compound	space group	case	theory	remark	result
Pt(MeCp)Me3 adsorbed on bare β-Si3N4(0001)	-	coverage 0.67 per nm², reacted: split into PtC9H15 (on N and Si) and H (on N), 3 Pt-C and 1 C-H bonds opened	ωB97M-V//r2SCAN+rVV10	not checked against measurements; the surface is metastable, as it has a lower form; other products may be lower	reactive adsorption energy from the gas (negative if exothermic) -7.48 eV
amorphous SiO2 with 4.1 OH per nm²	-	band of the O-H stretch of OH bonded to Hf (the higher in wavenumber of 2 such; one mode per cell) at the reacting site after the step O-H* + O-Hf(OH)3* → (O)2Hf(OH)2* + H2O (earlier: HfCl4 binds at O-H and loses Cl as HCl, then H2O replaces the grafted group's Cl with OH, releasing HCl (three times)), 1.5 nm² cell	PBEsol	one small patch, and a learned potential made the glass; the product may have lower forms	mean length of the stretching bonds 0.964 Å
a single Ti adatom on monolayer MoS2 under 1.5% of biaxial tension	-	-	HSE06//r2SCAN+rVV10	the same calculation in r2SCAN+rVV10 missed its lab check on barriers; the adatom is metastable, as it's lower once it enters or rearranges the surface; it may sink or react before it hops; functionals disagree on its spin	hopping diffusion barrier in the easiest direction 0.409 eV
(Mg, Zr)-codoped w-AlN with Mg on 16.7% and Zr on 16.7% of cation sites	-	(0001) film under +1% biaxial strain, one quasirandom Al32Mg8Zr8N48 supercell, lowest of the unconstrained polarization-reversal paths found, 48 f.u. reversed	r2SCAN+rVV10	-	volume per cation site (at the transition state) 23.24 Å³; c/a ratio (at the transition state) 1.527; computed band gap (at the transition state) 2.2 eV
NH3-aided aqueous reaction of water with the SnO2 model cluster Sn(OH)3-OSn(OH)3 that breaks the Sn–O bond	-	explicit solvation by 3 extra waters, 1 molar etchant, hydrolytic mechanism	LC-ωPBE-D3(BJ)/SMD//B3LYP-D4	this method missed its lab check; the change with temperature is unreliable; the metal has fewer neighbors than in many solids, so may react far more easily than its film; the metal may hold too few waters; ωB97M-V's barriers on metals are below measured ones; forms with a further bridge, which can be much lower, were left out	log10 of the Eyring rate per bond in s⁻¹ (80 °C, 1 mol/L of etchant) 5.7
reaction PtO(MeCp)* → PtO* + (MeCp)* on Pt(111)	-	-	r2SCAN+rVV10//rev-vdW-DF2	the same calculation in rev-vdW-DF2 missed its lab check; an adsorbate's ring lies on the surface, and has nearly left its metal; may include the slab's own magnetism; the barrier may be far too high, as the path may not begin at the reactant's lowest pose	activation barrier from the adsorbed reactant 0.78 eV
tetragonal titanium trialuminide	#139	tI8 D0₂₂, shear loading on (001) toward [110], all other stresses relaxed	r2SCAN	past the first instability in r2SCAN	stiffness of the softest long-wavelength acoustic wave (at 21% shear strain) 17.2 GPa
single Mg adatom at a close-packed step on the Rh(100) surface	-	-	RPBE	the same calculation in r2SCAN+rVV10 missed its lab check on metal adatoms	adsorption energy at the step's foot, from the free atom (negative if bound) -2.889 eV
a free-standing (-111) film of 6 cation layers cut from monoclinic (P21/c) ZrO2	-	with 2 H2O taken up on each face, doped with 1 Si for Zr per 44 Å² cell, dopants in the second cation layer	r2SCAN on r2SCAN+rVV10 geometries	not checked against measurements	solution energy (taking up α-cristobalite and giving off monoclinic ZrO2) 1.643 eV per Si
otherwise H-covered Ge(110)	-	band of the bend of GeH bonded to three Ge (4 modes per cell) beside the reacting site before the step H2S(g) → SH* + H* (at two bonded surface atoms (bare Ge and bare Ge)), 1.4 nm² cell	r2SCAN+rVV10	-	harmonic wavenumber (intensity-weighted mean) 576 cm-1; harmonic wavenumber with D in place of H 411 cm-1
amorphous In-Ga-Zn oxide (In:Ga:Zn = 1:3:6)	-	O atom (bonded to 2 Ga and 1 Zn at 1.84 to 2.04 Å), defect-free, quenched sample 6	r2SCAN	such values missed their lab check; a learned potential made the glass	quadrupole coupling C_Q of ¹⁷O 4.72 MHz; field-gradient asymmetry η 0.44
oxygen vacancy near the interface of germanium (110) with GeO2	-	2-coordinated site (all Ge) in amorphous GeO2, 0.3 Å away from interface 1	HSE06	one site in one model	net spin moment (charge state 0) 0.00 μB; shortest distance across the vacancy, Ge-Ge (charge state 0) 2.50 Å